r²SCAN on HSE06 geometries run on bixbyite In2O3 (Ia-3, no. 206), (N_O–Zn_In) defect complex, charge +3, spin 1/2, on the In site with 6 O at a mean 2.19 Å, about C1 symmetry, nucleus: In with 6 O at 2.10 to 2.24 Å, 3.03 Å from the atom with the most spin (remark: the isotropic part lacks core polarization) finished: ¹¹⁵In isotropic hyperfine constant = 131 MHz, axial component of the ¹¹⁵In hyperfine tensor, (A∥ − a_iso)/2 = 6.74 MHz